Relaxed structures from a DFT study of interstitial H near the interface of pseudomorphic Ge on Si(001)

They can include metastable forms and reference structures, such as a clean host or a free molecule. Learned potentials proposed many of the starting structures, and made any amorphous part.

A periodic cell (Ge120HSi120, net moment 1 μB), relaxed in r2SCAN:
241
Lattice="12.174 0 0 0 12.174 0 0 0 33.8162" pbc="T T T"
Ge 7.916 0.602 0.707
Ge 11.566 1.81 0.7
Ge 3.047 3.034 0.706
Ge 6.7 4.251 0.707
Ge 10.358 5.465 0.7
Ge 1.829 6.686 0.708
Ge 5.482 7.904 0.709
Ge 9.133 9.124 0.706
Ge 0.611 10.339 0.707
Ge 4.264 11.558 0.709
Ge 3.655 1.21 2.169
Ge 7.308 2.427 2.173
Ge 10.953 3.631 2.16
Ge 2.438 4.857 2.168
Ge 6.091 6.076 2.169
Ge 9.753 7.293 2.156
Ge 1.219 8.512 2.168
Ge 4.875 9.731 2.17
Ge 8.525 10.951 2.169
Ge 0.002 12.164 2.169
Ge 1.828 0.6 3.623
Ge 5.481 1.819 3.625
Ge 9.135 3.031 3.63
Ge 0.606 4.23 3.608
Ge 4.265 5.463 3.624
Ge 7.935 6.674 3.606
Ge 11.567 7.904 3.624
Ge 3.048 9.116 3.62
Ge 6.702 10.34 3.623
Ge 10.351 11.557 3.626
Ge 9.744 1.206 5.09
Ge 1.219 2.419 5.088
Ge 4.871 3.64 5.09
Ge 8.526 4.858 5.085
Ge 12.16 6.052 5.054
Ge 3.657 7.291 5.079
Ge 7.34 8.502 5.052
Ge 10.958 9.732 5.085
Ge 2.439 10.945 5.075
Ge 6.094 12.168 5.083
Ge 7.915 0.601 6.547
Ge 3.046 3.022 6.548
Ge 6.701 4.247 6.545
Ge 10.35 5.47 6.545
Ge 1.817 6.638 6.501
Ge 5.523 7.873 6.499
Ge 9.135 9.124 6.547
Ge 0.615 10.349 6.535
Ge 4.26 11.56 6.532
Ge 11.57 1.816 6.551
Ge 1.167 8.459 7.93
Ge 4.954 9.72 7.929
Ge 3.667 1.2 8.014
Ge 7.312 2.426 8.009
Ge 10.956 3.647 8.009
Ge 2.437 4.85 8.005
Ge 6.097 6.073 8.005
Ge 9.744 7.3 8.008
Ge 8.52 10.951 8.009
Ge 12.168 12.158 8.015
Ge 3.157 8.804 9.198
Ge 1.804 0.671 9.458
Ge 5.49 1.814 9.469
Ge 9.132 3.045 9.472
Ge 0.599 4.285 9.467
Ge 4.275 5.436 9.46
Ge 7.919 6.688 9.467
Ge 11.565 7.919 9.476
Ge 6.701 10.335 9.479
Ge 10.337 11.574 9.474
H 2.732 10.042 10.203
Ge 9.733 1.224 10.938
Ge 1.203 2.478 10.945
Ge 4.879 3.628 10.94
Ge 8.52 4.868 10.934
Ge 12.162 6.099 10.937
Ge 3.674 7.241 10.95
Ge 7.315 8.512 10.932
Ge 10.952 9.751 10.927
Ge 6.088 12.167 10.929
Ge 2.32 11.281 11.21
Ge 7.908 0.611 12.398
Ge 11.554 1.84 12.4
Ge 3.041 3.062 12.401
Ge 6.696 4.266 12.398
Ge 10.34 5.487 12.397
Ge 1.811 6.712 12.393
Ge 5.486 7.928 12.392
Ge 9.133 9.135 12.397
Ge 0.523 10.367 12.479
Ge 4.313 11.626 12.475
Ge 12.129 0.04 13.906
Ge 3.661 1.273 13.902
Ge 7.302 2.441 13.861
Ge 10.951 3.665 13.861
Ge 2.432 4.89 13.858
Ge 6.083 6.096 13.855
Ge 9.737 7.311 13.859
Ge 1.219 8.526 13.873
Ge 4.864 9.737 13.87
Ge 8.518 10.961 13.859
Ge 1.821 0.622 15.324
Ge 5.491 1.86 15.349
Ge 9.126 3.054 15.319
Ge 0.607 4.272 15.314
Ge 4.259 5.493 15.316
Ge 7.909 6.707 15.315
Ge 11.559 7.918 15.321
Ge 3.039 9.141 15.328
Ge 6.695 10.355 15.319
Ge 10.313 11.585 15.351
Ge 6.084 0.009 16.785
Ge 9.718 1.239 16.802
Ge 1.213 2.449 16.784
Ge 4.87 3.681 16.799
Ge 8.517 4.881 16.779
Ge 12.171 6.094 16.783
Ge 3.65 7.313 16.785
Ge 7.302 8.53 16.782
Ge 10.951 9.746 16.785
Ge 2.43 10.97 16.787
Si 7.899 0.62 18.198
Si 11.561 1.837 18.187
Si 3.04 3.055 18.187
Si 6.697 4.281 18.194
Si 10.344 5.486 18.182
Si 1.823 6.703 18.185
Si 5.476 7.923 18.186
Si 9.127 9.137 18.186
Si 0.604 10.355 18.185
Si 4.258 11.575 18.186
Si 12.17 0.008 19.538
Si 3.649 1.227 19.538
Si 7.294 2.447 19.546
Si 10.952 3.661 19.54
Si 2.431 4.879 19.541
Si 6.086 6.102 19.546
Si 9.736 7.311 19.54
Si 1.215 8.529 19.538
Si 4.867 9.748 19.539
Si 8.519 10.964 19.541
Si 1.823 0.615 20.898
Si 5.471 1.835 20.904
Si 9.127 3.05 20.901
Si 0.605 4.268 20.9
Si 4.259 5.486 20.901
Si 7.913 6.705 20.905
Si 11.563 7.919 20.899
Si 3.041 9.137 20.898
Si 6.694 10.354 20.9
Si 10.346 11.571 20.9
Si 6.084 0.006 22.258
Si 9.736 1.222 22.258
Si 1.214 2.44 22.258
Si 4.864 3.659 22.262
Si 8.519 4.875 22.26
Si 12.172 6.093 22.259
Si 3.65 7.311 22.259
Si 7.304 8.53 22.261
Si 10.955 9.744 22.258
Si 2.433 10.962 22.257
Si 7.912 0.612 23.616
Si 11.563 1.83 23.616
Si 3.039 3.048 23.618
Si 6.693 4.264 23.617
Si 10.346 5.482 23.617
Si 1.825 6.7 23.617
Si 5.477 7.917 23.616
Si 9.13 9.135 23.617
Si 0.608 10.351 23.616
Si 4.259 11.569 23.616
Si 12.172 0.003 24.974
Si 3.65 1.22 24.974
Si 7.303 2.437 24.975
Si 10.955 3.655 24.976
Si 2.432 4.873 24.976
Si 6.085 6.09 24.975
Si 9.738 7.308 24.976
Si 1.216 8.525 24.975
Si 4.868 9.742 24.975
Si 8.521 10.96 24.976
Si 1.825 0.609 26.333
Si 5.478 1.826 26.333
Si 9.13 3.044 26.334
Si 0.607 4.262 26.334
Si 4.26 5.479 26.333
Si 7.912 6.696 26.334
Si 11.565 7.914 26.334
Si 3.043 9.131 26.334
Si 6.695 10.348 26.334
Si 10.348 11.567 26.334
Si 6.087 -0.001 27.692
Si 9.739 1.217 27.692
Si 1.217 2.435 27.692
Si 4.87 3.651 27.691
Si 8.522 4.869 27.692
Si -0.001 6.087 27.693
Si 3.652 7.304 27.692
Si 7.304 8.521 27.691
Si 10.956 9.739 27.692
Si 2.434 10.956 27.692
Si 7.914 0.606 29.049
Si 11.566 1.824 29.05
Si 3.046 3.04 29.049
Si 6.697 4.258 29.05
Si 10.348 5.476 29.05
Si 9.131 9.127 29.049
Si 4.261 11.562 29.05
Si 1.827 6.693 29.051
Si 5.479 7.91 29.051
Si 0.609 10.345 29.05
Si 3.653 1.214 30.408
Si 7.305 2.431 30.408
Si 10.958 3.649 30.409
Si 2.438 4.865 30.407
Si 6.088 6.084 30.409
Si 9.74 7.301 30.41
Si 1.218 8.519 30.41
Si 4.87 9.736 30.409
Si 8.521 10.952 30.408
Si 0 12.17 30.409
Si 1.828 0.603 31.768
Si 5.48 1.82 31.768
Si 9.132 3.038 31.767
Si 0.613 4.254 31.765
Si 4.263 5.473 31.769
Si 7.915 6.691 31.769
Si 11.567 7.908 31.769
Si 3.045 9.125 31.769
Si 6.697 10.343 31.769
Si 10.348 11.558 31.766
Si 9.738 1.208 33.116
Si 1.219 2.427 33.12
Si 4.873 3.645 33.121
Si 8.525 4.863 33.121
Si 0.007 6.078 33.117
Si 3.655 7.298 33.124
Si 7.306 8.516 33.122
Si 10.958 9.733 33.121
Si 2.437 10.95 33.123
Si 6.089 12.168 33.122

A periodic cell (Ge120HSi120, net moment 1 μB), relaxed in r2SCAN:
241
Lattice="12.174 0 0 0 12.174 0 0 0 33.8162" pbc="T T T"
Ge 7.904 0.607 0.709
Ge 11.561 1.824 0.706
Ge 3.037 3.043 0.712
Ge 6.692 4.265 0.709
Ge 10.34 5.478 0.714
Ge 1.821 6.694 0.714
Ge 5.473 7.913 0.715
Ge 9.125 9.129 0.712
Ge 0.601 10.342 0.711
Ge 4.255 11.562 0.711
Ge 3.643 1.214 2.169
Ge 7.301 2.438 2.166
Ge 10.954 3.647 2.168
Ge 2.428 4.868 2.177
Ge 6.08 6.086 2.177
Ge 9.729 7.304 2.177
Ge 1.21 8.519 2.177
Ge 4.862 9.738 2.178
Ge 8.507 10.953 2.172
Ge 12.159 12.169 2.167
Ge 1.811 0.601 3.618
Ge 5.473 1.831 3.616
Ge 9.131 3.035 3.622
Ge 0.599 4.261 3.631
Ge 4.254 5.476 3.634
Ge 7.903 6.698 3.638
Ge 11.556 7.91 3.633
Ge 3.035 9.129 3.635
Ge 6.687 10.341 3.638
Ge 10.329 11.567 3.625
Ge 6.087 0.013 5.075
Ge 9.728 1.214 5.095
Ge 1.204 2.422 5.076
Ge 4.867 3.646 5.085
Ge 8.529 4.861 5.073
Ge 12.166 6.086 5.095
Ge 3.652 7.305 5.093
Ge 7.285 8.516 5.109
Ge 10.932 9.741 5.079
Ge 2.426 10.961 5.085
Ge 3.031 3.023 6.529
Ge 6.709 4.25 6.526
Ge 1.82 6.697 6.549
Ge 0.581 10.362 6.53
Ge 4.265 11.578 6.525
Ge 7.903 0.601 6.557
Ge 11.557 1.829 6.55
Ge 10.336 5.479 6.554
Ge 5.459 7.905 6.582
Ge 9.119 9.126 6.559
Ge 12.156 0.001 8.011
Ge 3.641 1.211 8.005
Ge 7.292 2.432 8.008
Ge 10.937 3.651 8.012
Ge 2.392 4.834 7.979
Ge 6.075 6.042 8.002
Ge 9.709 7.295 8.022
Ge 1.155 8.53 7.979
Ge 4.834 9.764 8.002
Ge 8.498 10.945 8.022
Ge 4.236 5.364 9.415
Ge 2.951 9.207 9.415
Ge 1.811 0.62 9.472
Ge 5.471 1.809 9.473
Ge 9.116 3.04 9.475
Ge 0.585 4.268 9.474
Ge 7.88 6.694 9.492
Ge 11.541 7.907 9.479
Ge 6.671 10.321 9.49
Ge 10.332 11.561 9.477
H 5.314 7.862 9.764
Ge 3.995 7.42 10.631
Ge 9.737 1.218 10.935
Ge 1.221 2.449 10.931
Ge 4.871 3.625 10.947
Ge 8.555 4.881 10.933
Ge 0.077 6.12 10.937
Ge 10.969 9.746 10.938
Ge 2.412 10.978 10.947
Ge 6.094 12.164 10.935
Ge 7.315 8.522 10.976
Ge 1.989 6.752 12.322
Ge 7.915 0.61 12.401
Ge 11.571 1.827 12.393
Ge 3.042 3.046 12.414
Ge 6.713 4.275 12.394
Ge 10.4 5.497 12.396
Ge 9.153 9.141 12.41
Ge 0.609 10.347 12.415
Ge 4.264 11.561 12.394
Ge 5.508 7.925 12.487
Ge 2.44 4.91 13.832
Ge 1.243 8.495 13.832
Ge 12.172 0.004 13.862
Ge 3.652 1.211 13.857
Ge 7.308 2.443 13.852
Ge 10.972 3.658 13.852
Ge 6.095 6.07 13.893
Ge 9.762 7.31 13.858
Ge 4.858 9.758 13.894
Ge 8.531 10.963 13.864
Ge 1.827 0.609 15.319
Ge 5.482 1.826 15.312
Ge 9.138 3.05 15.31
Ge 0.624 4.269 15.308
Ge 4.255 5.462 15.329
Ge 7.935 6.696 15.323
Ge 11.586 7.913 15.315
Ge 3.026 9.139 15.331
Ge 6.705 10.357 15.325
Ge 10.351 11.574 15.325
Ge 6.096 0.008 16.784
Ge 9.745 1.228 16.782
Ge 1.226 2.442 16.776
Ge 4.873 3.644 16.786
Ge 8.537 4.87 16.783
Ge 0.012 6.088 16.778
Ge 3.659 7.306 16.777
Ge 7.313 8.524 16.779
Ge 10.967 9.741 16.777
Ge 2.43 10.964 16.791
Si 7.921 0.617 18.186
Si 11.573 1.833 18.182
Si 3.047 3.041 18.188
Si 6.703 4.262 18.181
Si 10.36 5.48 18.186
Si 1.835 6.697 18.184
Si 5.484 7.914 18.18
Si 9.139 9.134 18.181
Si 0.608 10.352 18.191
Si 4.266 11.569 18.183
Si 0 0.005 19.54
Si 3.655 1.216 19.541
Si 7.31 2.44 19.541
Si 10.966 3.655 19.541
Si 2.441 4.87 19.539
Si 6.093 6.088 19.535
Si 9.745 7.307 19.537
Si 1.221 8.523 19.539
Si 4.874 9.741 19.535
Si 8.527 10.96 19.536
Si 1.828 0.609 20.9
Si 5.482 1.829 20.899
Si 9.136 3.047 20.9
Si 0.615 4.263 20.901
Si 4.267 5.479 20.897
Si 7.918 6.697 20.896
Si 11.569 7.915 20.899
Si 3.048 9.132 20.897
Si 6.7 10.35 20.896
Si 10.35 11.569 20.9
Si 6.09 0.001 22.257
Si 9.741 1.22 22.259
Si 1.221 2.436 22.259
Si 4.873 3.654 22.258
Si 8.525 4.872 22.258
Si 0.003 6.088 22.259
Si 3.655 7.306 22.256
Si 7.307 8.524 22.255
Si 10.959 9.741 22.257
Si 2.437 10.956 22.258
Si 7.914 0.61 23.617
Si 11.567 1.827 23.617
Si 3.046 3.045 23.617
Si 6.698 4.262 23.616
Si 10.35 5.48 23.617
Si 1.829 6.697 23.616
Si 5.481 7.915 23.615
Si 9.132 9.132 23.616
Si 0.61 10.348 23.617
Si 4.263 11.566 23.616
Si 0.001 0.001 24.976
Si 3.653 1.218 24.976
Si 7.305 2.436 24.976
Si 10.957 3.653 24.976
Si 2.435 4.87 24.976
Si 6.088 6.088 24.975
Si 9.74 7.306 24.976
Si 1.218 8.522 24.976
Si 4.87 9.74 24.975
Si 8.523 10.957 24.975
Si 1.826 0.609 26.334
Si 5.478 1.827 26.335
Si 9.13 3.044 26.335
Si 0.609 4.262 26.334
Si 4.261 5.479 26.334
Si 7.913 6.696 26.334
Si 11.565 7.914 26.334
Si 3.044 9.131 26.334
Si 6.696 10.348 26.334
Si 10.348 11.566 26.334
Si 6.086 0 27.693
Si 9.738 1.217 27.694
Si 1.216 2.435 27.693
Si 4.868 3.653 27.694
Si 8.52 4.87 27.693
Si 12.172 6.087 27.694
Si 3.651 7.305 27.693
Si 7.303 8.522 27.693
Si 10.956 9.739 27.693
Si 2.434 10.957 27.694
Si 7.911 0.608 29.052
Si 11.563 1.826 29.052
Si 3.041 3.044 29.053
Si 6.693 4.261 29.052
Si 10.345 5.478 29.052
Si 1.824 6.696 29.052
Si 5.476 7.913 29.052
Si 9.129 9.131 29.051
Si 0.607 10.348 29.052
Si 4.26 11.565 29.052
Si 12.171 -0.001 30.411
Si 3.649 1.217 30.411
Si 7.3 2.434 30.411
Si 10.953 3.652 30.412
Si 2.431 4.87 30.412
Si 6.083 6.087 30.412
Si 9.736 7.304 30.41
Si 1.214 8.521 30.411
Si 4.866 9.738 30.412
Si 8.518 10.955 30.411
Si 1.824 0.607 31.771
Si 5.473 1.827 31.771
Si 9.126 3.043 31.771
Si 0.604 4.261 31.772
Si 4.257 5.478 31.772
Si 7.909 6.697 31.77
Si 11.561 7.911 31.771
Si 3.04 9.129 31.772
Si 6.692 10.347 31.771
Si 10.344 11.564 31.77
Si 9.732 1.215 33.124
Si 1.214 2.433 33.123
Si 4.864 3.652 33.127
Si 8.518 4.871 33.124
Si 12.168 6.086 33.129
Si 3.647 7.304 33.128
Si 7.299 8.521 33.127
Si 10.951 9.736 33.124
Si 2.429 10.954 33.126
Si 6.08 12.173 33.123

A periodic cell (Ge120HSi120, charge -1), relaxed in r2SCAN:
241
Lattice="12.174 0 0 0 12.174 0 0 0 33.8162" pbc="T T T"
Ge 7.911 0.62 0.713
Ge 11.562 1.832 0.716
Ge 3.041 3.041 0.711
Ge 6.695 4.267 0.719
Ge 10.35 5.481 0.713
Ge 1.825 6.698 0.719
Ge 5.477 7.916 0.72
Ge 9.129 9.133 0.721
Ge 0.6 10.352 0.711
Ge 4.257 11.569 0.716
Ge 12.165 0.002 2.178
Ge 3.654 1.222 2.181
Ge 7.304 2.441 2.183
Ge 10.951 3.656 2.181
Ge 2.436 4.866 2.175
Ge 6.085 6.091 2.185
Ge 9.739 7.302 2.179
Ge 1.208 8.529 2.175
Ge 4.869 9.745 2.182
Ge 8.52 10.969 2.175
Ge 1.82 0.609 3.627
Ge 5.473 1.847 3.642
Ge 9.124 3.062 3.643
Ge 0.61 4.262 3.631
Ge 4.261 5.455 3.635
Ge 7.924 6.676 3.637
Ge 11.563 7.912 3.639
Ge 3.033 9.138 3.628
Ge 6.698 10.365 3.633
Ge 10.341 11.57 3.642
Ge 6.081 0.018 5.093
Ge 9.729 1.228 5.097
Ge 1.218 2.434 5.09
Ge 4.931 3.675 5.128
Ge 8.459 4.848 5.129
Ge 0.006 6.084 5.098
Ge 3.644 7.3 5.064
Ge 7.313 8.524 5.063
Ge 10.946 9.738 5.099
Ge 2.435 10.967 5.093
Ge 3.056 3.052 6.525
Ge 10.335 5.464 6.527
Ge 5.462 7.962 6.487
Ge 0.606 10.353 6.548
Ge 7.896 0.649 6.561
Ge 11.563 1.831 6.553
Ge 1.833 6.705 6.556
Ge 9.116 9.133 6.559
Ge 4.255 11.588 6.553
Ge 6.619 4.485 6.677
Ge -0.001 0.003 8.012
Ge 3.647 1.239 8.006
Ge 7.269 2.517 7.972
Ge 10.939 3.654 8.014
Ge 2.417 4.851 7.998
Ge 9.764 7.291 7.998
Ge 1.224 8.535 8.015
Ge 4.869 9.758 8.004
Ge 8.514 10.98 8.007
Ge 5.958 6.467 8.316
H 5.517 7.793 9.247
Ge 1.83 0.611 9.468
Ge 5.493 1.817 9.457
Ge 9.108 3.019 9.458
Ge 0.595 4.259 9.468
Ge 4.187 5.408 9.528
Ge 8.011 6.679 9.527
Ge 11.574 7.912 9.47
Ge 3.054 9.13 9.469
Ge 6.703 10.338 9.467
Ge 10.349 11.555 9.47
Ge 9.736 1.207 10.926
Ge 1.214 2.434 10.93
Ge 0.003 6.087 10.938
Ge 3.628 7.288 10.935
Ge 7.338 8.521 10.934
Ge 10.957 9.733 10.937
Ge 2.434 10.954 10.928
Ge 6.096 12.167 10.923
Ge 4.861 3.602 10.953
Ge 8.551 4.83 10.953
Ge 7.912 0.608 12.393
Ge 11.56 1.826 12.387
Ge 3.032 3.026 12.409
Ge 6.691 4.261 12.39
Ge 10.36 5.469 12.407
Ge 1.816 6.708 12.413
Ge 5.482 7.904 12.363
Ge 9.133 9.147 12.414
Ge 0.61 10.349 12.391
Ge 4.266 11.561 12.383
Ge 7.304 2.437 13.85
Ge 6.084 6.093 13.846
Ge 4.874 9.726 13.836
Ge 12.171 0.001 13.85
Ge 3.648 1.2 13.86
Ge 10.966 3.646 13.864
Ge 2.429 4.868 13.854
Ge 9.742 7.307 13.854
Ge 1.202 8.527 13.866
Ge 8.529 10.968 13.867
Ge 1.823 0.598 15.314
Ge 5.478 1.823 15.307
Ge 9.129 3.043 15.31
Ge 0.615 4.253 15.319
Ge 4.261 5.476 15.304
Ge 7.912 6.695 15.304
Ge 11.558 7.914 15.322
Ge 3.047 9.129 15.303
Ge 6.692 10.346 15.303
Ge 10.352 11.574 15.32
Ge 9.74 1.223 16.78
Ge 1.221 2.427 16.779
Ge 4.87 3.651 16.769
Ge 8.521 4.871 16.771
Ge 0.001 6.084 16.776
Ge 3.651 7.302 16.768
Ge 7.303 8.521 16.769
Ge 10.951 9.741 16.78
Ge 2.434 10.948 16.775
Ge 6.086 12.171 16.771
Si 7.911 0.607 18.177
Si 11.566 1.827 18.182
Si 3.047 3.041 18.178
Si 6.695 4.26 18.174
Si 10.347 5.478 18.177
Si 1.828 6.695 18.177
Si 5.477 7.912 18.173
Si 9.124 9.132 18.179
Si 0.608 10.344 18.18
Si 4.26 11.564 18.176
Si 3.653 1.216 19.534
Si 7.303 2.434 19.531
Si 10.957 3.654 19.535
Si 2.436 4.868 19.532
Si 6.086 6.087 19.53
Si 9.738 7.305 19.532
Si 1.217 8.519 19.534
Si 4.869 9.737 19.53
Si 8.518 10.957 19.534
Si 0 12.172 19.534
Si 1.826 0.609 20.894
Si 5.478 1.826 20.894
Si 9.129 3.043 20.893
Si 0.609 4.262 20.894
Si 4.261 5.478 20.892
Si 7.912 6.695 20.892
Si 11.563 7.912 20.893
Si 3.043 9.13 20.893
Si 6.693 10.347 20.894
Si 10.346 11.564 20.894
Si 6.086 0 22.254
Si 9.738 1.217 22.253
Si 1.217 2.435 22.253
Si 4.869 3.652 22.253
Si 8.52 4.869 22.253
Si -0.001 6.087 22.254
Si 3.652 7.304 22.253
Si 7.303 8.521 22.253
Si 10.955 9.739 22.254
Si 2.434 10.956 22.253
Si 7.912 0.609 23.613
Si 11.564 1.827 23.613
Si 3.042 3.044 23.613
Si 6.695 4.261 23.613
Si 10.346 5.478 23.613
Si 1.825 6.697 23.613
Si 5.477 7.913 23.613
Si 9.129 9.13 23.613
Si 0.608 10.348 23.613
Si 4.259 11.566 23.614
Si -0.001 0.001 24.973
Si 3.651 1.218 24.973
Si 7.303 2.435 24.973
Si 10.955 3.652 24.973
Si 2.434 4.871 24.973
Si 6.086 6.088 24.973
Si 9.738 7.304 24.973
Si 1.217 8.523 24.973
Si 4.869 9.74 24.973
Si 8.521 10.957 24.973
Si 1.825 0.61 26.333
Si 5.477 1.827 26.333
Si 9.129 3.044 26.333
Si 0.607 4.262 26.332
Si 4.259 5.48 26.333
Si 7.911 6.697 26.333
Si 11.564 7.914 26.332
Si 3.042 9.132 26.333
Si 6.694 10.349 26.333
Si 10.347 11.566 26.332
Si 6.085 0.001 27.692
Si 9.738 1.218 27.693
Si 1.216 2.436 27.693
Si 4.868 3.654 27.693
Si 8.52 4.871 27.693
Si 12.173 6.088 27.692
Si 3.651 7.306 27.694
Si 7.303 8.523 27.694
Si 10.955 9.74 27.692
Si 2.434 10.958 27.693
Si 7.911 0.611 29.052
Si 11.564 1.828 29.052
Si 3.042 3.045 29.053
Si 6.694 4.263 29.053
Si 10.346 5.481 29.052
Si 1.824 6.697 29.053
Si 5.477 7.915 29.054
Si 9.129 9.133 29.053
Si 0.607 10.349 29.052
Si 4.26 11.567 29.053
Si 12.171 0.001 30.412
Si 3.651 1.219 30.412
Si 7.303 2.437 30.412
Si 10.955 3.655 30.412
Si 2.434 4.871 30.413
Si 6.085 6.09 30.415
Si 9.737 7.306 30.413
Si 1.215 8.523 30.412
Si 4.868 9.741 30.415
Si 8.519 10.959 30.412
Si 1.824 0.609 31.771
Si 5.477 1.829 31.773
Si 9.129 3.049 31.772
Si 0.608 4.262 31.772
Si 4.26 5.481 31.776
Si 7.912 6.699 31.775
Si 11.563 7.915 31.773
Si 3.041 9.132 31.774
Si 6.694 10.351 31.775
Si 10.344 11.569 31.772
Si 6.085 0.003 33.129
Si 9.737 1.223 33.126
Si 1.215 2.434 33.126
Si 4.87 3.655 33.13
Si 8.52 4.873 33.13
Si 0.001 6.089 33.128
Si 3.651 7.308 33.132
Si 7.302 8.525 33.132
Si 10.95 9.741 33.126
Si 2.432 10.958 33.129
